{"compound": "w-aluminum nitride", "system": "N-site Si (Si(N)), charge 0, spin 1/2, about C1 symmetry, nucleus: Al with 3 N at 1.86 to 1.89 Å and 1 Si at 2.27 Å, 2.27 Å from the atom with the most spin", "method": "r²SCAN on HSE06 geometries", "quadrupole coupling eQVzz/h of ²⁷Al [MHz]": 5.33, "net spin on the atom (in its Voronoi cell) [electrons]": 0.118}
{"compound": "α-Al2O3", "space_group": "R-3c", "system": "Si on Al's site next to a vacancy of Al, charge 0, spin 1, about C1 symmetry, nucleus: Al with 6 O at 1.80 to 2.07 Å, 1.94 Å from the atom with the most spin, mean of 2 alike", "method": "PBEsol on HSE06 geometries", "quadrupole coupling eQVzz/h of ²⁷Al [MHz]": 1.76, "net spin on the atom (in its Voronoi cell) [electrons]": -0.004}